InAl3P2SbAs (space group Amm2) by PET-MAD-S 1.6 (machine-learned potential) → aggregate compressional wave velocity V_P 5.326 km s⁻¹, transverse sound velocity v_t of the polycrystalline aggregate 2.961 km s⁻¹, elastic Debye temperature θ_D 338.5 K
ordered SnS1.5Se0.5 (space group Ima2, no. 46), under biaxial strain of -1% in the (001) plane by GLLB-SC → calculated bandgap 1.67 eV